{"formula": "solid Os(C7H10)(C6H6) (C7H10 has SMILES CC1=CCCC=C1)", "case": "molecular crystal, space group P212121, 4 formula units per primitive cell, hypothetical packing copied from the Ru analogue", "xc": "rev-vdW-DF2", "mean Os-C bond length [Å]": 2.211, "shortest intermolecular H-H contact [Å]": 2.08, "shortest intermolecular C-H contact [Å]": 2.69, "shortest intermolecular C-C contact [Å]": 3.57}